TM run on GaMgPt2 (P4/mmm) finished: D(E) averaged from about 0.2 eV below to about 0.2 eV above EF = 0.212 states/eV per atom, mean carrier speed at the Fermi energy = 11.01 10⁵ m/s